Within PET-MAD-S 1.6+D3(BJ) (machine-learned potential), Ge1 S1 Se3 Sn1 in No. 8 is found to have a bulk elastic modulus of 38 GPa.

The (100) surface of Cs2YbCl4 in I4/mmm (10.6 Å film) was studied in r2SCAN, where its E_surf equals 0.21 J/m2.

Within r2SCAN, Sn incorporated on the In sublattice in Sc₂InAlC (scandium indium aluminum carbide) in No. 123 (substituted fraction x = 1/6) is found to have an a-axis lattice constant of 4.605 Å, a unit cell dimension c of 4.010 Å, an average of the 12 shortest interatomic distances from the doping site of 3.122 Å and a ΔV_atom/V_atom of 0.018 %.

Ga5 P2 Sb3(010) in No. 44 (10.3-Å-thick slab) was studied in HLE16, where its E_vac − E_VBM equals 5.94 eV.

A neutral Sb vacancy defect in Y₅Ir₂Sb (yttrium iridium antimonide) in No. 69 (32-atom simulation cell, with respect to the elemental phases) was studied in BEEF-vdW (remark: doubtful: it includes the strain energy of another functional's geometry), where its E_f equals 3.10 eV.

Within r2SCAN+D3(BJ), Sb incorporated on the Te sublattice (next to 3 Ga) in a sheet of Ga4 In2 S3 Te3 (substituted fraction x = 1/9) (remark: doubtful) is found to have a substitutional energy of 1.46 eV.

Y₃Sc₂Al₃O₁₂ garnet was studied in HSE06, where its calculated maximum gap around the Fermi energy equals 6.133 eV and its calculated energy separation between the highest filled and lowest empty states equals 6.133 eV. Experiment gives it a band gap of 6.0 eV (garnet, 298 K).

Li2 Os2 Pb1 Sn1 V2 in No. 115 was studied in HSE06, where its ΔE_mix vs. F4̄3m LiVOsSn and F4̄3m LiVOsPb equals 0.390 meV per atom.